Computed values

According to HSE06 + spin-orbit coupling, valence-band holes in CuMg$_2$AlSe$_4$ (I$\bar{4}$2m) has a Seebeck coefficient S at T = 300 K and doping concentration 1e+18 cm⁻³ of 572 μV K⁻¹, a Seebeck coefficient S at T = 300 K and doping concentration 1e+19 cm⁻³ of 377 μV K⁻¹, a Seebeck coefficient S at T = 300 K and doping concentration 1e+20 cm⁻³ of 208 μV K⁻¹ and a Seebeck coefficient S at T = 300 K and doping concentration 1e+21 cm⁻³ of 97 μV K⁻¹.

At the HSE06 + spin-orbit coupling level, valence-band holes in TlSe-type InGaSe$_2$ shows a Seebeck coefficient S at T = 300 K and doping concentration 1e+18 cm⁻³ of 116 μV K⁻¹, a Seebeck coefficient S at T = 300 K and doping concentration 1e+19 cm⁻³ of 255 μV K⁻¹, a Seebeck coefficient S at T = 300 K and doping concentration 1e+20 cm⁻³ of 105 μV K⁻¹ and a Seebeck coefficient S at T = 300 K and doping concentration 1e+21 cm⁻³ of 19 μV K⁻¹.

At the r2SCAN + spin-orbit coupling level, electron transport in cadmium selenide (P6$_3$mc) shows a Seebeck coefficient S at T = 300 K and doping concentration 1e+18 cm⁻³ of -205 μV K⁻¹ and a Seebeck coefficient S at T = 300 K and doping concentration 1e+19 cm⁻³ of -68 μV K⁻¹.

According to r2SCAN + spin-orbit coupling, holes in LiCaN (Pnma) has a Seebeck coefficient S at T = 300 K and doping concentration 1e+18 cm⁻³ of 680 μV K⁻¹, a Seebeck coefficient S at T = 300 K and doping concentration 1e+19 cm⁻³ of 482 μV K⁻¹, a Seebeck coefficient S at T = 300 K and doping concentration 1e+20 cm⁻³ of 290 μV K⁻¹ and a Seebeck coefficient S at T = 300 K and doping concentration 1e+21 cm⁻³ of 145 μV K⁻¹.

At the HSE06 + spin-orbit coupling level, electrons in NaAlH4 (I41/a) shows a Seebeck coefficient S at T = 300 K and doping concentration 1e+18 cm⁻³ of -494 μV K⁻¹, a Seebeck coefficient S at T = 300 K and doping concentration 1e+19 cm⁻³ of -301 μV K⁻¹, a Seebeck coefficient S at T = 300 K and doping concentration 1e+20 cm⁻³ of -152 μV K⁻¹ and a Seebeck coefficient S at T = 300 K and doping concentration 1e+21 cm⁻³ of -79 μV K⁻¹.

At the r2SCAN + spin-orbit coupling level, valence-band holes in α-potassium octahydrotriborate shows a Seebeck coefficient S at T = 300 K and doping concentration 1e+18 cm⁻³ of 628 μV K⁻¹, a Seebeck coefficient S at T = 300 K and doping concentration 1e+19 cm⁻³ of 431 μV K⁻¹, a Seebeck coefficient S at T = 300 K and doping concentration 1e+20 cm⁻³ of 245 μV K⁻¹ and a Seebeck coefficient S at T = 300 K and doping concentration 1e+21 cm⁻³ of 123 μV K⁻¹.

At the HSE06 + spin-orbit coupling level, valence-band holes in LaAl$_3$(BO$_3$)$_4$ (R32) shows a Seebeck coefficient S at T = 300 K and doping concentration 1e+18 cm⁻³ of 554 μV K⁻¹, a Seebeck coefficient S at T = 300 K and doping concentration 1e+19 cm⁻³ of 357 μV K⁻¹, a Seebeck coefficient S at T = 300 K and doping concentration 1e+20 cm⁻³ of 175 μV K⁻¹ and a Seebeck coefficient S at T = 300 K and doping concentration 1e+21 cm⁻³ of 65 μV K⁻¹.

According to r2SCAN + spin-orbit coupling, electron transport in Rb$_2$(H$_3$PO$_4$)(SeO$_4$) (Pc) has a Seebeck coefficient S at T = 300 K and doping concentration 1e+18 cm⁻³ of -442 μV K⁻¹, a Seebeck coefficient S at T = 300 K and doping concentration 1e+19 cm⁻³ of -248 μV K⁻¹, a Seebeck coefficient S at T = 300 K and doping concentration 1e+20 cm⁻³ of -90 μV K⁻¹ and a Seebeck coefficient S at T = 300 K and doping concentration 1e+21 cm⁻³ of -19 μV K⁻¹.

According to HSE06 + spin-orbit coupling, valence-band holes in dolomite calcium magnesium carbonate (remark: The holes are so heavy that they may hop rather than move in bands, which the calculation assumes) has a Seebeck coefficient S at T = 300 K and doping concentration 1e+18 cm⁻³ of 845 μV K⁻¹, a Seebeck coefficient S at T = 300 K and doping concentration 1e+19 cm⁻³ of 646 μV K⁻¹, a Seebeck coefficient S at T = 300 K and doping concentration 1e+20 cm⁻³ of 448 μV K⁻¹ and a Seebeck coefficient S at T = 300 K and doping concentration 1e+21 cm⁻³ of 247 μV K⁻¹.

At the r2SCAN + spin-orbit coupling level, electron transport in SrCaSn$_2$O$_6$ (Pmn2$_1$) shows a Seebeck coefficient S at T = 300 K and doping concentration 1e+18 cm⁻³ of -374 μV K⁻¹, a Seebeck coefficient S at T = 300 K and doping concentration 1e+19 cm⁻³ of -186 μV K⁻¹ and a Seebeck coefficient S at T = 300 K and doping concentration 1e+20 cm⁻³ of -55 μV K⁻¹.

At the HSE06 + spin-orbit coupling level, electrons in BaCuScTeSe2 (Cmcm) shows a Seebeck coefficient S at T = 300 K and doping concentration 1e+18 cm⁻³ of -452 μV K⁻¹, a Seebeck coefficient S at T = 300 K and doping concentration 1e+19 cm⁻³ of -258 μV K⁻¹, a Seebeck coefficient S at T = 300 K and doping concentration 1e+20 cm⁻³ of -96 μV K⁻¹ and a Seebeck coefficient S at T = 300 K and doping concentration 1e+21 cm⁻³ of -26 μV K⁻¹.

According to r2SCAN + spin-orbit coupling, valence-band holes in Ag$_2$HgSnTeSe$_3$ (Cm) (remark: The undoped crystal's own electrons and holes change the coefficient by 10 μV/K or more up to 10¹⁹ per cm³ at 300 K, up to 10²⁰ at 600 K and up to 10²⁰ at 900 K, and the second set's often at heavier doping and lower temperature too. Those values, of which some even have their sign reversed, hang on the gap, and on giving electrons and holes the same relaxation time. r2SCAN can close a real gap. HSE06 gives these bands a gap of 0.23 eV) has a Seebeck coefficient S at T = 300 K and doping concentration 1e+18 cm⁻³ of -4 μV K⁻¹, a Seebeck coefficient S at T = 300 K and doping concentration 1e+19 cm⁻³ of 162 μV K⁻¹, a Seebeck coefficient S at T = 300 K and doping concentration 1e+20 cm⁻³ of 108 μV K⁻¹ and a Seebeck coefficient S at T = 300 K and doping concentration 1e+21 cm⁻³ of 55 μV K⁻¹.

According to HSE06 + spin-orbit coupling, electrons in AgCuAl2S4 (I-42m) has a Seebeck coefficient S at T = 300 K and doping concentration 1e+18 cm⁻³ of -318 μV K⁻¹, a Seebeck coefficient S at T = 300 K and doping concentration 1e+19 cm⁻³ of -139 μV K⁻¹ and a Seebeck coefficient S at T = 300 K and doping concentration 1e+20 cm⁻³ of -37 μV K⁻¹.

At the r2SCAN + spin-orbit coupling level, valence-band holes in Lu$_2$ZnO$_4$ (C2/m) shows a Seebeck coefficient S at T = 300 K and doping concentration 1e+18 cm⁻³ of 661 μV K⁻¹, a Seebeck coefficient S at T = 300 K and doping concentration 1e+19 cm⁻³ of 464 μV K⁻¹, a Seebeck coefficient S at T = 300 K and doping concentration 1e+20 cm⁻³ of 279 μV K⁻¹ and a Seebeck coefficient S at T = 300 K and doping concentration 1e+21 cm⁻³ of 150 μV K⁻¹.

According to HSE06 + spin-orbit coupling, valence-band holes in calcium hydroxide-II has a Seebeck coefficient S at T = 300 K and doping concentration 1e+18 cm⁻³ of 720 μV K⁻¹, a Seebeck coefficient S at T = 300 K and doping concentration 1e+19 cm⁻³ of 522 μV K⁻¹, a Seebeck coefficient S at T = 300 K and doping concentration 1e+20 cm⁻³ of 326 μV K⁻¹ and a Seebeck coefficient S at T = 300 K and doping concentration 1e+21 cm⁻³ of 148 μV K⁻¹.

At the r2SCAN + spin-orbit coupling level, electron transport in Sr$_3$Al$_3$NbSi$_2$O$_{14}$ (P321) (remark: The electrons are so heavy that they may hop rather than move in bands, which the calculation assumes) shows a Seebeck coefficient S at T = 300 K and doping concentration 1e+18 cm⁻³ of -792 μV K⁻¹, a Seebeck coefficient S at T = 300 K and doping concentration 1e+19 cm⁻³ of -594 μV K⁻¹, a Seebeck coefficient S at T = 300 K and doping concentration 1e+20 cm⁻³ of -394 μV K⁻¹ and a Seebeck coefficient S at T = 300 K and doping concentration 1e+21 cm⁻³ of -186 μV K⁻¹.

According to HSE06 + spin-orbit coupling, valence-band holes in SrZn$_2$N$_2$ (P$\bar{3}$m1) has a Seebeck coefficient S at T = 300 K and doping concentration 1e+18 cm⁻³ of 543 μV K⁻¹, a Seebeck coefficient S at T = 300 K and doping concentration 1e+19 cm⁻³ of 347 μV K⁻¹, a Seebeck coefficient S at T = 300 K and doping concentration 1e+20 cm⁻³ of 167 μV K⁻¹ and a Seebeck coefficient S at T = 300 K and doping concentration 1e+21 cm⁻³ of 62 μV K⁻¹.

At the r2SCAN + spin-orbit coupling level, valence-band holes in BaCaZnSb$_2$ (Cmc2$_1$) (remark: The undoped crystal's own electrons and holes change the coefficient by 10 μV/K or more up to 10¹⁸ per cm³ at 300 K, up to 10¹⁹ at 600 K and up to 10¹⁹ at 900 K, and the second set's often at heavier doping and lower temperature too. Those values, of which some even have their sign reversed, hang on the gap, and on giving electrons and holes the same relaxation time. r2SCAN usually makes a gap too narrow. HSE06 gives these bands a gap of 0.36 eV) shows a Seebeck coefficient S at T = 300 K and doping concentration 1e+18 cm⁻³ of 356 μV K⁻¹, a Seebeck coefficient S at T = 300 K and doping concentration 1e+19 cm⁻³ of 186 μV K⁻¹, a Seebeck coefficient S at T = 300 K and doping concentration 1e+20 cm⁻³ of 76 μV K⁻¹ and a Seebeck coefficient S at T = 300 K and doping concentration 1e+21 cm⁻³ of 20 μV K⁻¹.

At the HSE06 + spin-orbit coupling level, valence-band holes in sodium tellurite (P2$_1$/c) shows a Seebeck coefficient S at T = 300 K and doping concentration 1e+18 cm⁻³ of 552 μV K⁻¹, a Seebeck coefficient S at T = 300 K and doping concentration 1e+19 cm⁻³ of 356 μV K⁻¹, a Seebeck coefficient S at T = 300 K and doping concentration 1e+20 cm⁻³ of 171 μV K⁻¹ and a Seebeck coefficient S at T = 300 K and doping concentration 1e+21 cm⁻³ of 36 μV K⁻¹.

According to r2SCAN + spin-orbit coupling, electron transport in BaAu$_2$SiS$_4$ (I222) has a Seebeck coefficient S at T = 300 K and doping concentration 1e+18 cm⁻³ of -358 μV K⁻¹, a Seebeck coefficient S at T = 300 K and doping concentration 1e+19 cm⁻³ of -172 μV K⁻¹ and a Seebeck coefficient S at T = 300 K and doping concentration 1e+20 cm⁻³ of -50 μV K⁻¹.

At the HSE06 + spin-orbit coupling level, valence-band holes in La$_2$BiCuS$_5$ (Pnma) shows a Seebeck coefficient S at T = 300 K and doping concentration 1e+18 cm⁻³ of 460 μV K⁻¹, a Seebeck coefficient S at T = 300 K and doping concentration 1e+19 cm⁻³ of 268 μV K⁻¹, a Seebeck coefficient S at T = 300 K and doping concentration 1e+20 cm⁻³ of 124 μV K⁻¹ and a Seebeck coefficient S at T = 300 K and doping concentration 1e+21 cm⁻³ of 79 μV K⁻¹.

According to HSE06 + spin-orbit coupling, valence-band holes in BaGe$_2$S$_5$ (Fd$\bar{3}$m) has a Seebeck coefficient S at T = 300 K and doping concentration 1e+18 cm⁻³ of 618 μV K⁻¹, a Seebeck coefficient S at T = 300 K and doping concentration 1e+19 cm⁻³ of 420 μV K⁻¹, a Seebeck coefficient S at T = 300 K and doping concentration 1e+20 cm⁻³ of 225 μV K⁻¹ and a Seebeck coefficient S at T = 300 K and doping concentration 1e+21 cm⁻³ of 56 μV K⁻¹.

According to HSE06 + spin-orbit coupling, electrons in Mg3ZnSe4 (P-43m) has a Seebeck coefficient S at T = 300 K and doping concentration 1e+18 cm⁻³ of -283 μV K⁻¹, a Seebeck coefficient S at T = 300 K and doping concentration 1e+19 cm⁻³ of -113 μV K⁻¹ and a Seebeck coefficient S at T = 300 K and doping concentration 1e+20 cm⁻³ of -29 μV K⁻¹.

According to r2SCAN + spin-orbit coupling, valence-band holes in Ca$_2$WO$_5$ (P2$_1$/c) (remark: The holes are so heavy that they may hop rather than move in bands, which the calculation assumes) has a Seebeck coefficient S at T = 300 K and doping concentration 1e+18 cm⁻³ of 710 μV K⁻¹, a Seebeck coefficient S at T = 300 K and doping concentration 1e+19 cm⁻³ of 512 μV K⁻¹, a Seebeck coefficient S at T = 300 K and doping concentration 1e+20 cm⁻³ of 319 μV K⁻¹ and a Seebeck coefficient S at T = 300 K and doping concentration 1e+21 cm⁻³ of 146 μV K⁻¹.